Simulation summary

When triclinic HfS8Ti2Zr (space group P1, no. 1) is calculated with PET-MAD-S 1.6 (machine-learned potential), the Voigt–Reuss–Hill shear modulus is 43.25 GPa, the E_VRH is 112.9 GPa, the frequency of the highest optical mode at Γ in the computed cell is 384.2 1/cm and the mixing enthalpy with respect to Pc HfTiS4 and Pc ZrTiS4 is -0.260 meV/atom.
When CTi (Fm-3m) is measured, the mean surface energy is 1.19 J/m² (face). When cubic CTi(110) surface (6.1 Å film) is calculated with PET-OMat-S (machine-learned potential), the surface energy per unit area is 3.31 J m-2.
When a neutral Ga-on-Al antisite (next to 1 As and 3 P) in Al2Ga4P3As3 (space group P1) (36-atom cell, from the pure elements) is calculated with r2SCAN+rVV10 (remark: doubtful: it includes the strain energy of another functional's geometry), the energy of formation is 0.41 eV.
When cubic Ba2O6RuTi (space group Fm-3m, no. 225) is calculated with GGA-PBEsol, the DOS within ~0.4 eV of EF is 0.312 states/eV per atom, the near-EF spin polarization is -44.38 % and the maximum atom-resolved spin moment is 1.024 μ_B.
We ran PET-MAD-S 1.6 (machine-learned potential) on the (100) surface of MnP-type ZrTe (space group Pnma) (11.1 Å film) and found that its surface energy per unit area is 1.29 J m-2.
When the (11-20) surface of In2GaP3 (space group P3m1) (4.1 Å film) is calculated with PBE0@PBE, the E_vac − E_CBM is 3.03 eV.
We ran GGA-PBE on the (100) surface of D022-TiGa3 (space group I4/mmm) (7.6 Å film) and found that its DOS within ~0.2 eV of EF is 0.764 states/eV per atom.
When rhombohedral ClCuLaN (space group R3m, no. 160) is calculated with PET-OMat-S (machine-learned potential), the heat of formation is -1.21 eV per atom.